First-principles data

crystal  symmetry  case  method  remark  result
4H-SiC  P63mc  Na on Si's site, 4H polytype, quasi-cubic (k) Si site, neutral, 3 unpaired electrons, 1e20 defects/cm³  HSE06 (partly with r²SCAN force constants) + T-matrix and Boltzmann transport  the same calculation in r2SCAN missed its lab check; leaves out scattering by the defect's spin or reorientation; the change in the bonds probably reaches beyond the atoms calculated; from a small supercell, whose images affect the defect strongly  lattice thermal conductivity at 300 K (perpendicular to c) 192 W/(m K); lattice thermal conductivity at 300 K (along c) 167 W/(m K)
zinc-blende indium monophosphide  -  point defect Sb$_\text{In}$, charge +2, no free-carrier scattering, 1e20 defects/cm³  PBEsol (partly with r²SCAN force constants) + T-matrix and Boltzmann transport  the same calculation in r2SCAN missed its lab check on dopants that give free carriers; the defect's scattering is probably a little low  lattice thermal conductivity at 300 K (free paths limited by boundaries to 20 nm) 3.80 W/(m K); lattice thermal conductivity at 300 K (free paths limited by boundaries to 100 nm) 8.89 W/(m K); lattice thermal conductivity at 300 K (free paths limited by boundaries to 1000 nm) 20.0 W/(m K)